Calculations on orthorhombic HHoO$_2$ (Pmn2$_1$, No. 31) with r2SCAN+rVV10 yield a density ρ of 7.31 g/cc and an energy above the convex hull of competing phases of 47 meV atom⁻¹.

With r2SCAN+rVV10, we obtain for tetragonal Bi$_2$IO$_4$Y (P4/mmm, No. 123) a density ρ of 7.97 g/cc, an energy above the convex hull of competing phases of -68 meV atom⁻¹ and a cohesive energy per atom of 4.94 eV/atom.